Computed values

## the second transition state in the aqueous cleavage of the Mo-O bond of MoO2(OH)-OMoO2OH (a cluster model of MoO3) by HF2⁻, 6 further explicit waters, etchant at 1 mol/L, a path on which the metal first binds the new group; at this point: Mo-F forms and H transfer
B3LYP-D4/C-PCM results
Mo-O distance (bond to the leaving group): 1.880 Å
magnitude of the imaginary frequency: 52 cm-1
Mo-F distance (forming bond): 3.490 Å
angle between the forming bond and the bond to the leaving group: 72 degrees

## intermediate 2 of Mo-O bond cleavage of MoO₂(OH)-OMoO₂OH, a cluster model of MoO₃, by H₂O₂ in water with the O-O bond of H₂O₂ kept intact, 3 further explicit waters, etchant at 1 mol/L, a path on which the metal first binds the new group; at this point: with the bond whole and a new group other than water on the metal
B3LYP-D4/C-PCM results
Mo-O distance (bond to the leaving group): 1.927 Å